{"compound": "Li4PbSe2I2", "space_group": "#123", "method": "PBE", "conduction-band effective mass [m_e]": 0.27}
{"compound": "CdZn3S3Se", "space_group": "#8", "system": "+1.6% biaxial strain in the (001) plane, other dimensions held", "method": "LDA", "conduction-band effective mass [m_e]": 0.11}